Q: What does G0W0@ωB97X-D3(BJ)//ωB97X-D3(BJ) give for gaseous Si(iBu)F3 (name: trifluoro(isobutyl)silane) (remark: not checked against measurements)?
A: The negative of the energy of occupied level 18 relative to vacuum, counted from the highest, degenerate levels grouped is 22.8 eV, the negative of the energy of occupied level 19 relative to vacuum, counted from the highest, degenerate levels grouped is 26.0 eV, the negative of the energy of occupied level 20 relative to vacuum, counted from the highest, degenerate levels grouped is 37.5 eV and the negative of the energy of occupied level 21 relative to vacuum, counted from the highest, degenerate levels grouped is 38.3 eV.